First-principles data

## Co at the Σ11 [11̄0] symmetric tilt grain boundary with (113) boundary plane in fcc Cu, substituting for Cu, 4.72 solute atoms per nm²
r2SCAN results
remark: the solute's site lies off the boundary plane
minimum Co–Cu separation: 2.49 Å
net Bader charge of the Co solute atom: 0.18 e
expansion normal to the boundary relative to the clean boundary: 0.01 Å
magnetic moment at the Co solute site: 1.85 μ_B